SnLiTeSe (#160), fixed AgSnTeSe cell by PBE+D3(BJ) -> density of states within about 0.2 eV of the Fermi level 0.348 states/eV per atom, mean Fermi velocity 5.884 10⁵ m/s
CuZn (R-3m), +0.75% biaxial strain in the (0001) plane by r2SCAN -> density of states within about 0.2 eV of the Fermi level 0.262 states/eV per atom
MoPtSeTe3 (#156) by rev-vdW-DF2 -> density of states within about 0.2 eV of the Fermi level 0.424 states/eV per atom
Ti2STe3 (#156), fixed Mo2STe3 cell by rev-vdW-DF2 -> density of states within about 0.2 eV of the Fermi level 0.824 states/eV per atom
WCuKN2 (#115) by PBE -> density of states within about 0.2 eV of the Fermi level 0.584 states/eV per atom
Sn2In4Au3 (#164), uniaxial strain ∥ [0001]: +2.25% by r2SCAN -> density of states within about 0.2 eV of the Fermi level 0.346 states/eV per atom, energy relative to the unstrained cell 2.671 meV/atom, uniaxial stress, positive in tension 1.479 GPa
GaGe (#216) by LDA -> density of states within about 0.2 eV of the Fermi level 0.563 states/eV per atom, mean Fermi velocity 7.793 10⁵ m/s, elastic constant C11 60.43 GPa, elastic constant C12 61.86 GPa, elastic constant C44 3.32 GPa
GeSb2Se4 (#166) by LDA (remark: doubtful) -> density of states within about 0.2 eV of the Fermi level 0.297 states/eV per atom